First-principles data

O interstitial defect in the vicinity of the orthorhombic HfO2(100)/a-SiO2 interface, 1.3 Å into the amorphous SiO2 from interface 1, bonded to 1 O + 1 Si at charge 0, bonded to 1 Hf + 1 Si at charge -2; TASK (remark: one site in one model; a metastable level in HSE06; the same calculation in HSE06 missed its lab check); defect charge transition energy (0/-1) above the valence band edge of orthorhombic HfO2: 1.73 eV; defect charge transition energy (-1/-2) above the valence band edge of orthorhombic HfO2: 0.60 eV